We ran LC-ωPBE-D3(BJ)/SMD//B3LYP-D4 on the cleavage by H3PO4 in water of the Si-O bond linking Si(OH)3 and OSi(CH3)3 in a cluster model of a silylated oxide or low-k film (plus 3 explicit H2O, etchant conc. 1 M, proceeding associatively) (remark: this method missed its lab check) and found that its ΔG_TS4 relative to the sum of the isolated reactants (H transfer, T = 25 °C) is 72.9 kJ mol⁻¹, its ΔG for forming the fourth intermediate, an adduct, from the isolated reactants at 25 °C is 73.5 kJ mol⁻¹ and its ΔG_PC relative to isolated reactants (T = 25 °C) is 27.3 kJ mol⁻¹.

When the aqueous cleavage of the Ge-N bond of GeF3-NH2 (a cluster model of the oxidised surface of a nitride of Ge) by acid hydrolysis with H3O⁺ (3 further explicit waters, etchant at 1 mol/L, associative path) is calculated with DLPNO-CCSD(T)/CBS//B3LYP-D4 plus ωB97M-V/SMD solvation (remark: this method missed its lab check), the free energy of the fourth TS referenced to the isolated reactants, Ge-N breaking, 2 H transferred, T = 25 °C is 55.4 kJ mol⁻¹ and the ΔG_PC relative to isolated reactants (T = 25 °C) is -42.8 kJ mol⁻¹.

We ran ωB97M-V/C-PCM//B3LYP-D4 on the aqueous cleavage of the Si-Si bond of Si(OSiH3)2(SiH3)-SiH3 (a cluster model of silicon under its native oxide) by F⁻ (plus 3 explicit H2O, etchant conc. 1 M, proceeding associatively) (remark: this method missed its lab check; in ωB97M-V/SMD it lies below a neighboring minimum, so is no barrier from that side) and found that its ΔG_TS4 relative to the sum of the isolated reactants (H transfer, T = 25 °C) is 42.6 kJ mol⁻¹.

We ran ωB97M-V/C-PCM//B3LYP-D4 on the silicon nitride wet-etch step in which H2O cleaves the Si-N bond of the model cluster SiF3-NHSiF3 in aqueous solution (3 additional explicit water molecules, pure water, associative mechanism) (remark: this method missed its lab check) and found that its free energy of the Si–N bond-breaking transition state TS4 relative to the isolated reactants at 25 °C is -2.3 kJ mol⁻¹ and its ΔG_PC relative to isolated reactants (T = 25 °C) is -13.8 kJ mol⁻¹.

When Ti-O bond scission by aqueous HF2⁻ in TiF3-OSi(OH)3 (a model cluster for Ti silicate) (microsolvated by 3 extra waters, 1 mol/L etchant, metal binds the entering ligand first) is calculated with r2SCAN-D4/SMD//B3LYP-D4 (remark: this method missed its lab check; includes the metal's uptake of water; the metal may hold too few waters; forms with a further bridge, which can be much lower, were left out), the free energy of the Ti–O bond-breaking transition state TS4 relative to the isolated reactants at 25 °C is -64.8 kJ mol⁻¹ and the ΔG_PC relative to isolated reactants (T = 25 °C) is -95.2 kJ mol⁻¹.

We ran ωB97M-V/SMD//B3LYP-D4 on the wet-etch step in which aqueous HF2⁻ breaks the Si-Ge bond of the SiGe cluster model Si(OH)F2-GeH3 (plus 3 explicit H2O, etchant conc. 1 M, proceeding associatively) (remark: this method missed its lab check; in ωB97M-V/SMD it lies below a neighboring minimum, so is no barrier from that side) and found that its ΔG_TS4 relative to the sum of the isolated reactants (H transfer, T = 25 °C) is 4.6 kJ mol⁻¹ and its ΔG (separated reactants → TS5, H transfer, T = 25 °C) is -1.3 kJ mol⁻¹.

When the aqueous oxidation of the Si-B bond of SiH2(OH)-BH3⁻ (a cluster model of boron-doped silicon) by H2SO5 (+3 explicit H2O, [preassociated etchant] = 1 M, stepwise oxidation) is calculated with r2SCAN-D4/SMD//B3LYP-D4 (remark: this method missed its lab check), the Gibbs energy of the fourth transition state relative to the separated reactants (B-O forms, Si-B breaks, O-O breaks and 2 H transfers, 25 °C) is 14.0 kJ/mol and the ΔG_PC relative to isolated reactants (T = 25 °C) is -482.7 kJ mol⁻¹.

When Si–Si bond rupture in aqueous medium with NH2O⁻ as the etching species (silicon represented by the cluster SiF3–SiH3) (plus 3 explicit H2O, etchant conc. 1 M, proceeding associatively) is calculated with DLPNO-CCSD(T)/CBS//B3LYP-D4 plus ωB97M-V/SMD solvation (remark: this method missed its lab check), the free energy of the fourth transition state (forming the Si–O bond) with respect to the isolated reactants at 25 °C is -34.3 kJ mol⁻¹, the ΔG for forming the fourth intermediate, an adduct, from the isolated reactants at 25 °C is -49.4 kJ mol⁻¹, the Gibbs energy of the fifth transition state relative to the separated reactants (Si-Si breaks, 25 °C) is -23.3 kJ/mol, the Gibbs energy of the fifth intermediate relative to the separated reactants (with the bond broken and a new group on the center, 25 °C) is -53.8 kJ/mol, the ΔG_rel(TS6) vs. separated reactants, H transfer, 25 °C is -49.9 kJ mol⁻¹ and the ΔG_PC relative to isolated reactants (T = 25 °C) is -173.6 kJ mol⁻¹.

When Ge-N bond breaking by aqueous HF etchant on surface-oxidized Ge nitride (surface cluster model GeF3-NH2) (plus 3 explicit H2O, etchant conc. 1 M, proceeding associatively) is calculated with ωB97M-V/SMD//B3LYP-D4 (remark: this method missed its lab check), the free energy of the fourth TS referenced to the isolated reactants, Ge-N breaking, 3 H transferred, T = 25 °C is -7.6 kJ mol⁻¹ and the ΔG_PC relative to isolated reactants (T = 25 °C) is -99.2 kJ mol⁻¹.

We ran r2SCAN-D4/SMD//B3LYP-D4 on Si-O scission by HF(aq) in SiF3-OHf(OH)3 (Hf silicate cluster) (plus 3 explicit H2O, etchant conc. 1 M, proceeding associatively) (remark: this method missed its lab check; in ωB97M-V/SMD it lies below a neighboring minimum, so is no barrier from that side; includes the metal's uptake of water; the metal may hold too few waters; forms with a further bridge, which can be much lower, were left out) and found that its ΔG_TS4 relative to the sum of the isolated reactants (H transfer, T = 25 °C) is -61.6 kJ mol⁻¹.

When the aqueous cleavage of the Si-O bond of Si(OH)F2-OSi(OH)3 (a cluster model of SiO2) by F⁻ with NH4⁺ (3 further explicit waters, etchant at 1 mol/L, its parts already together, associative path) is calculated with PBE0-D3(BJ)/SMD//B3LYP-D4 (remark: this method missed its lab check; in ωB97M-V/SMD it lies below a neighboring minimum, so is no barrier from that side), the free energy of the Si–O bond-breaking transition state TS4 relative to the isolated reactants at 25 °C is 35.6 kJ mol⁻¹.

When the aqueous reaction between the NH2O⁻ anion and SiF3-H that breaks the Si–H bond (plus 3 explicit H2O, etchant conc. 1 M, proceeding associatively) is calculated with PBE0-D3(BJ)/SMD//B3LYP-D4 (remark: this method missed its lab check), the Gibbs energy of the fourth transition state relative to the separated reactants (Si-H breaks and H transfer, 25 °C) is -34.9 kJ/mol and the ΔG_PC relative to isolated reactants (T = 25 °C) is -140.9 kJ mol⁻¹.

When Si–Si bond rupture in aqueous medium with HF2⁻ as the etching species (silicon represented by the cluster SiH2(SiH3)–SiH3) (plus 6 explicit H2O, etchant conc. 1 M, proceeding associatively) is calculated with ωB97M-V/SMD//B3LYP-D4 (remark: this method missed its lab check; in ωB97M-V/SMD it lies below a neighboring minimum, so is no barrier from that side), the G_rel of the 4th TS (2 hydrogen transfers, 25 °C, zero at separated reactants) is 97.5 kJ mol⁻¹.

When the aqueous cleavage of the Si-O bond of Si(OH)2F-OH by water (3 further explicit waters, in pure water, associative path) is calculated with PBE0-D3(BJ)/SMD//B3LYP-D4 (remark: this method missed its lab check), the free energy of the Si–O bond-breaking transition state TS4 relative to the isolated reactants at 25 °C is 38.3 kJ mol⁻¹ and the ΔG_PC relative to isolated reactants (T = 25 °C) is 0.3 kJ mol⁻¹.

When water-induced Si–O bond scission in aqueous Si(OH)F2-OSiH3 (a molecular model of SiO2) (4 additional explicit water molecules, pure water, associative mechanism) is calculated with ωB97M-V/C-PCM//B3LYP-D4 (remark: this method missed its lab check; in ωB97M-V/SMD it lies below a neighboring minimum, so is no barrier from that side), the free energy of the Si–O bond-breaking transition state TS4 relative to the isolated reactants at 25 °C is 44.5 kJ mol⁻¹.

When the SiF3-Si(GeH3)3/OH⁻ etch reaction (SiGe cluster model, Si-Si bond breaking, aqueous) (plus 3 explicit H2O, etchant conc. 1 M, proceeding associatively) is calculated with r2SCAN-D4/SMD//B3LYP-D4 (remark: this method missed its lab check), the ΔG_TS4 relative to the sum of the isolated reactants (H transfer, T = 25 °C) is -49.9 kJ mol⁻¹ and the ΔG_PC relative to isolated reactants (T = 25 °C) is -158.1 kJ mol⁻¹.

We ran LC-ωPBE-D3(BJ)/SMD//B3LYP-D4 on Ge-Ge bond cleavage in Ge(OH)F2-GeH3 (a cluster model of germanium) by HF2⁻ in aqueous solution (plus 3 explicit H2O, etchant conc. 1 M, proceeding associatively) (remark: this method missed its lab check) and found that its G_rel of the 4th TS (2 hydrogen transfers, 25 °C, zero at separated reactants) is 139.1 kJ mol⁻¹ and its ΔG_PC relative to isolated reactants (T = 25 °C) is -1.1 kJ mol⁻¹.

We ran ωB97M-V/SMD//B3LYP-D4 on the breaking of the Si-N bond of the SiN_x model cluster Si(NH2)2(OH)-NHSiH3 by the H3PO4/H3O⁺ pair in water (1 M pre-complexed etchant, +3 explicit H2O, associative route) (remark: this method missed its lab check; no saddle was found, so a constrained structure stands in for it) and found that its free energy of the Si–N bond-breaking transition state TS4 relative to the isolated reactants at 25 °C is -38.5 kJ mol⁻¹.

When the aqueous reaction Si(NH2)F2-N(SiH3)2 + F⁻ (Si–N cleavage, SiN_x cluster model) (plus 3 explicit H2O, etchant conc. 1 M, proceeding associatively) is calculated with ωB97M-V/C-PCM//B3LYP-D4 (remark: this method missed its lab check), the free-energy change at 25 °C on going from the separated reactants to the fourth transition state (in which Si–N breaks and H is transferred) is 31.9 kJ mol⁻¹.